1. unsupported (110) nanosheet comprising 6 cationic layers of t-ZrO$_{2}$ (P42/nmc), planes indexed using lattice constants 3.6, 3.6, 5.2 Å, surface oxygen replaced by NH, 1 on each face of the 26 Å² cell: one-shot HSE06 on r2SCAN+rVV10 orbitals and geometries (remark: not checked against measurements; it may have no barrier to the lower form; sensitive to the arrangement of H; only metastable; the k-mesh can miss a band edge) E$_{vac}$ − E$_{CBM}$(bulk) averaged over both faces 2.06 eV
2. unsupported (010) nanosheet comprising 6 cationic layers of m-HfO$_{2}$ (P21/c), NH$_{3}$ adsorbed on both faces, 1 per 26 Å² on each: r2SCAN+rVV10 (remark: not checked against measurements; sensitive to the arrangement of H; the k-mesh can miss a band edge) E$_{vac}$ − E$_{CBM}$(bulk) averaged over both faces 2.10 eV
3. a free-standing (001) film of 4 cation layers cut from monoclinic (P21/c) Hf0.5Zr0.5O2, Hf and Zr in alternate planes, bare: HSE06 on r2SCAN+rVV10 geometries (remark: not checked against measurements; the k-mesh can miss a band edge) electron affinity from the bulk band edge for the surface with the higher vacuum level 3.04 eV, electron affinity measured from the bulk E$_{C}$ to the lower of the two surface vacuum levels 3.00 eV